With WC, we obtain for Al1 In4 N5 (I$\bar{4}$m2, tetragonal) (remark: doubtful: the gap is so narrow that the bands may be crossed or inverted) a calculated E$_g$^dir of 0.069 eV.
With HSE03, we obtain for the (0 1 0) Al3 Ga1 In1 Sb5 surface (Cm, monoclinic) (4.4 Å thick film) an ionisation energy of 5.34 eV.
With HSE06 hybrid DFT, we obtain for a neutral Pd-on-Rh antisite defect (Pd$_\text{Rh}$) in Pd1 Rh2 Y5 (Fmmm, orthorhombic) (32-atom supercell) an electronic density of states near the Fermi level (within about 0.4 eV) of 0.685 states/eV per atom.
Calculations on Zr3Ti2N5 (Immm) with r²SCAN+D3(BJ)+SOC yield a volume per atom of 11.0 Å3/atom.
Calculations on a neutral W vacancy (next to 4 Mo, 4 Ni and 4 W) in W3Mo3Ni2 (P4mm) (32-atom cell, from the pure elements) with DFT (PBEsol) yield an energy of formation of 2.47 eV.
With DFT (PBEsol), we obtain for the (1 1 0) Cu4 Rh1 Zn5 surface (P4/mmm, tetragonal) (8.3 Å thick film) a calculated electronic band gap of 0.00 eV.
Calculations on the (1 0 0) tetragonal Heusler Rh$_2$CoSb surface (7.9 Å thick film) with DFT-LDA yield a magnetic moment per atom of 0.53 μB/atom.
Calculations on Ge7 Ni12 Pd2 (P$\bar{6}$, hexagonal) with r2SCAN meta-GGA yield an electronic density of states near the Fermi level (within about 0.4 eV) of 0.409 states/eV per atom.
Calculations on the (1 0 0) Nb1 Ta7 surface (I4/mmm, tetragonal) (11.6 Å thick film) with DFT (PBEsol) yield a work function of 4.82 eV.
With DFT (PBEsol), we obtain for substitutional Nb on the Ti site (Nb$_\text{Ti}$) in Rh1 Ti1 Zn1 (P$\bar{3}$m1, trigonal) (1 of 12 replaced) an electronic density of states near the Fermi level (within about 0.4 eV) of 0.590 states/eV per atom.
Calculations on a (010) slab of Co3 Ir1 Ru1 (thickness ≈ 7 Å, indices referred to the ordered cell, Ni substituted for the outermost Co) with HSE06 hybrid DFT yield a magnetic moment per atom of 1.47 μB/atom.
With SCAN+rVV10, we obtain for NbSn2PtTe7Se (Pm) (remark: doubtful: the cell and its end members may not have kept one structure) an energy relative to the composition-weighted average of NbSn$_2$PtTe$_8$ and NbSn$_2$PtSe$_8$ in their P2/m forms of 8.684 meV per atom.
Calculations on the (1 1 0) Hf1 N4 Ti2 Zr1 surface (P4mm, tetragonal) (4.4 Å thick film) with MS-B86bl (remark: doubtful: it includes the strain energy of another functional's geometry) yield a surface energy of 1.33 J/m^2.
With PBEsol+SOC, we obtain for SiSn (Pmm2) a calculated E$_{gap}$ (HOMO-LUMO) of 0.000 eV.
With DFT-LDA, we obtain for the (1 1 0) Cd2 O1 Se1 surface (I$\bar{4}$2d, tetragonal) (5.9 Å thick film) (remark: doubtful: it includes the strain energy of another functional's geometry) a surface energy of 0.63 J/m^2.
With AM05, we obtain for Au1 In2 Pt11 Sc2 (I4/mmm, tetragonal) a calculated electronic band gap of 0.00 eV.
With DFT-LDA, we obtain for the (1 1 0) Mg2 Ti1 Zr2 surface (I4/mmm, tetragonal) (4.3 Å thick film) a calculated electronic band gap of 0.00 eV.
With r2SCAN meta-GGA, we obtain for Au3 Ni8 Pt8 Sc4 Zn1 (Fmm2, orthorhombic) a volume per atom of 14.8 Å3/atom.
With DFT (PBEsol), we obtain for O substituting for S in a sheet of BiSF (8.33% O) (remark: doubtful) an ionisation energy of 7.01 eV.
Calculations on substitutional Au on the Co site (Au$_\text{Co}$) in Ba1 Co1 Ga4 (Pmma, orthorhombic) (1 of 4 replaced) with HSE06 hybrid DFT yield a substitution energy E$_{sub}$ of -0.60 eV.
With PET-OMat-S (machine-learned potential), we obtain for Bi1 In4 Sb3 Sn4 (P$\bar{4}$3m, cubic) a volume per atom of 34.1 Å3/atom.
Calculations on a (100) film of LaRhPdP2 (about 8 Å thick (on the ordered crystal's own axes), with Y for the outermost La) with vdW-DF3-opt2 yield a work function of 4.67 eV.
With DFT (PBEsol), we obtain for Al1 La6 Lu1 O2 (Pmma, orthorhombic) a ΔH$_f$ of -1.26 eV per atom.
With HSE06 hybrid DFT, we obtain for substitutional W on the Sn site (W$_\text{Sn}$) (next to 6 Te) in S2 Sn1 Te2 Zr1 (P3m1, trigonal) (1 of 8 replaced) an electronic density of states near the Fermi level (within about 0.4 eV) of 0.271 states/eV per atom.
With r2SCAN meta-GGA, we obtain for substitutional Hf on the In site (Hf$_\text{In}$) in blue gold (AuIn$_2$) (12.5% Hf doping) an electronic density of states near the Fermi level (within about 0.4 eV) of 0.393 states/eV per atom.
With DFT (PBEsol), we obtain for the (1 0 0) D022-TiNi$_3$ surface (7.1 Å thick film) a work function of 4.46 eV.
With DFT-LDA, we obtain for a 2D form of Br6 Ge1 Pb2 (P$\bar{3}$1m, trigonal) (1 monolayer) an average electron effective mass of 0.30 m_0.
Calculations on Ir2 La2 Pd1 Zn1 (C2/m, monoclinic) with r²SCAN+SOC yield a volume per atom of 19.3 Å3/atom.
Calculations on a neutral Sc vacancy in Y2Sc2In3N7 (C2/m) (42-atom cell) with DFT (PBEsol) (remark: doubtful: the moment doesn't fit the electron count, so bands are partly filled on this k-mesh) yield a net μ$_{spin}$ per cell of 1.387 μ_B and a max. atomic spin moment m$_s$ of 0.194 μ_B.
With SevenNet-0 (machine-learned potential), we obtain for Al4 Mn8 Ta3 Ti1 (Pm$\bar{3}$m, cubic) an isotropic aggregate V$_S$ of 2.927 km/s and a Debye temperature Θ$_D$ from the average sound velocity of 411.5 K.
Calculations on As1 S1 Zr1 (Immm, orthorhombic) with DFT-LDA yield a calculated electronic band gap of 0.00 eV.
With HSE06 hybrid DFT, we obtain for Ti substituting for Cd in CdCN2 (R-3m) (1 in 16) a calculated width of the largest electronic gap close to E$_F$ of 2.151 eV, a calculated E$_{gap}$ (HOMO-LUMO) of 1.426 eV, a net μ$_{spin}$ per cell of 2 μ_B and a max. atomic spin moment m$_s$ of 1.473 μ_B.